With r2SCAN molecular dynamics, we obtain for one impact of a neutral 25 eV Ar atom on β-Si3N4(0001) with 6.0 NH2 and 6.0 NH per nm², after adding 2.7 HCl per nm² (incident along the normal, aimed at a point 0.1 Å from the highest Si atom, on a line that passes 1.66 Å from H 4.3 Å above the top and 1.73 Å from N 3.3 Å above the top, slab at 0 K, depths below the host's highest atom, negative above it) (remark: one trajectory, not a mean) a projectile depth d(t = 335.2 fs) of -2.83 Å. Calculations on one impact of a neutral 5 eV Cl atom on unsupported ML h-BN (incident along the normal, aimed at a point 0.1 Å from the highest B atom, on a line that passes 0.10 Å from B at the top and 1.38 Å from N at the top, slab at 0 K, depths below the host's highest atom, negative above it) with r2SCAN molecular dynamics (remark: one trajectory, not a mean) yield a projectile depth d(t = 1.3 fs) of -3.53 Å, a projectile depth d(t = 13.1 fs) of -2.90 Å, a projectile depth d(t = 24.9 fs) of -2.28 Å, a projectile depth d(t = 39.2 fs) of -1.65 Å, a projectile depth d(t = 41.2 fs) of -1.60 Å and a projectile depth d(t = 81.5 fs) of -1.91 Å.